{"formula": "c-boron nitride", "case": "B-site Mg (MgB), charge +1, spin 1, about C3v symmetry, nucleus: B with 4 N at 1.51 to 1.58 Å, 1.51 Å from the atom with the most spin, mean of 3 alike", "xc": "HSE06", "remark": "probably depends on the cell's size; in a test radical the isotropic part was over 25% off the all-electron value", "smallest-magnitude ¹¹B A-tensor principal component [MHz]": -5.88, "middle ¹¹B hyperfine tensor eigenvalue (ordered by magnitude) [MHz]": -6.96, "boron-11 HFC principal value (largest in magnitude) [MHz]": -7.94, "core-polarization contribution to the ¹¹B isotropic hyperfine coupling constant [MHz]": 0.40}